Calculated properties

Q: What does HSE06 hybrid DFT give for LaCu2Ni3 [P6/mmm]?
A: The lowest optical phonon frequency at Γ (imaginary shown as negative) is 39.08 cm⁻¹.

Q: What does HSE06+D3 give for CaO4Br2 [Ccce]?
A: The lowest optical phonon frequency at Γ (imaginary shown as negative) is 74.57 cm⁻¹.

Q: What does HSE06+D3(BJ) give for ordered In0.25Al0.75Te [P6_3mc]?
A: The lowest optical phonon frequency at Γ (imaginary shown as negative) is 14.02 cm⁻¹.

Task: estimate the rVV10 result for AuAs [P4/nmm] (using the InAs cell parameters).
Answer: lowest optical phonon frequency at Γ (imaginary shown as negative) -52.34 cm⁻¹